{"compound": "Hf₄GaGe(112) slab", "space_group": "I422", "method": "r2SCAN meta-GGA", "work function [eV]": 3.63}
{"compound": "GaNbSi₂₂O₄₈", "space_group": "P1", "method": "r²SCAN+rVV10", "density [g/cm³]": 2.85, "energy above competing phases [meV/atom]": 29, "cohesive energy [eV/atom]": 6.50}